Calculated properties

interstitial H near the interface of Si3N4 on the polar faces of GaN, 0.0 Å into the amorphous Si3N4 from interface 2, the N face, (000-1), of GaN against Si3N4, bonded to 1 N at charge +1, bonded to 1 N at charge -1 | HISS (remark: one site in one model; the defect moves or rebonds away from this site; the H stays a proton, with its electrons on the stack's own atoms; the same calculation in HSE06 missed its lab check) | U_eff (q = 0): -2.59 eV
substrate-free HfO2 film with a thickness of 6 cation layers, cut parallel to the (100) plane of the polar Pca21 crystal, polar axis c, with 2 H2O taken up on each face per 25 Å² cell | r2SCAN+rVV10 (remark: not checked against measurements; sensitive to the arrangement of H; the k-mesh can miss a band edge) | mean electron affinity χ of the two faces, referenced to the bulk conduction band minimum: 1.25 eV
Si dangling bond (backed by three O) with added S near the interface of SiO2 on Si(001), 3.1 Å into the amorphous SiO2 from interface 1 | HISS (remark: one site in one model; shallow levels aren't counted; a lower structure may be missing) | stable charge state q for E_F = E_V (Si): 0.00 e | defect charge state with the Fermi level at the Si conduction band edge: -1 e
methylated amorphous SiO2 (a model of SiOCH), with 2.8 Si-CH3 and 1.4 OH per nm², reaction O-H* + Ru(EtCp)2 → O-Ru(EtCp)* + EtCpH (Ru(EtCp)2 = bis(ethylcyclopentadienyl)ruthenium), 1.45 nm² cell | r2SCAN+rVV10 (remark: one patch of a glass that a learned potential made; the slab may have a lower form) | ΔE_ZPE of the transition state with respect to the isolated reactants: -0.12 eV
C54 titanium digermanide [No. 70], with a the shortest axis and c the longest | TASK (remark: not checked against measurements) | specific Sharvin conductance, (111) plane: 0.536 ×10¹⁵ S/m² | orientation-averaged ballistic conductance per unit area: 0.524 ×10¹⁵ S/m²
beta-gallium oxide [No. 12], C–Ge complex (C_O–Ge_Ga), charge +1, on the O site with 3 Ga at 1.84 to 1.94 Å and the Ga site with 4 O at 1.84 to 1.87 Å, atom: Ge with 3 O at 1.79 to 1.82 Å and 1 C at 1.91 Å, part of the defect | PBEsol ΔSCF on r2SCAN geometries (remark: such values missed their lab check) | Ge 2p binding energy minus that of germanium substituting for gallium in charge state +1: -0.61 eV
wurtzite GaN alloyed with Gd at 16.7% of the cation sites, (0001) film at -2% biaxial strain, one quasi-random Ga40Gd8N48 cell | PBEsol (remark: not checked against measurements) | clamped static relative permittivity perpendicular to the c axis: 11.08 | static dielectric tensor component ε_33 at fixed strain: 12.74
Pt(111) (clean surface), Cl atom (in Cl3Hf; bonded to Hf; one of 2 alike) of the adsorbed product of the step HfCl4 → HfCl3* + Cl*, coverage 0.94 per nm² | PBEsol ΔSCF on r2SCAN+rVV10 geometries (remark: not checked against measurements; the program warned about the relaxation's electronic state; the product may have lower forms) | Cl 2p3/2 core-electron binding energy shift (ΔCEBE) relative to Cl bound to Hf in an isolated HfCl4 molecule once the adsorbate-free substrate's work function is added: -2.31 eV
amorphous In2O3, O atom (bonded to 3 In; 3.75 Å from the defect) at interstitial H (charge +1; as a hydroxyl; nearest metals In at 2.6 Å, In at 2.6 Å, In at 2.6 Å, In at 3.1 Å and In at 3.5 Å) | r²SCAN (remark: not checked against measurements; a learned potential made the glass; without the cell's charged background, about 0.2 eV higher per unit of positive charge; with the core hole its sign may differ) | initial-state oxygen 1s core-electron binding energy minus its mean value in the film without defects: 0.37 eV | initial-state O 1s core-level binding energy shift relative to the same atom in the defect-free structure: 0.30 eV
BN [F-43m], interstitial C, charge +1, 1 unpaired electron | r²SCAN | on-site force constant of C along the softest direction: 20.1 eV/Å² | middle eigenvalue of the on-site force-constant matrix of C: 41.1 eV/Å² | largest eigenvalue of the on-site force-constant matrix of C: 88.3 eV/Å²
amorphous mixed oxide of indium, gallium and zinc in the atomic proportions 5:1:3, O atom (bonded to 3 In and 1 Zn; 3.37 Å from the defect) at interstitial H (charge -1; as a hydroxyl; nearest metals Zn at 2.7 Å, In at 2.8 Å, In at 2.8 Å, In at 2.8 Å and Zn at 2.9 Å) | r²SCAN (remark: not checked against measurements; a learned potential made the glass; it may ionize in a larger cell; metals trap two of the electrons, and in HSE06 such forms are almost never as stable as charge +1; includes a lasting rearrangement of the glass; without the cell's charged background, about 0.2 eV higher per unit of positive charge; with the core hole its sign may differ) | initial-state oxygen 1s core-electron binding energy minus its mean value in the film without defects: -0.66 eV | initial-state O 1s core-level binding energy shift relative to the same atom in the defect-free structure: -0.47 eV
bare RuAl(110), Cl atom (in Cl3OW; bonded to W, and to Ru of the surface) of reacted WOCl4 (split into Cl3OW (on Al and Ru) and Cl (on Al and Ru)), coverage 1.00 per nm² | r2SCAN+rVV10 (remark: other products may be lower) | length of the Cl–W bond: 2.34 angstrom | Cl–Ru bond length to the surface: 2.45 angstrom | height above the topmost non-hydrogen atom of the adsorbate-free surface: 2.6 angstrom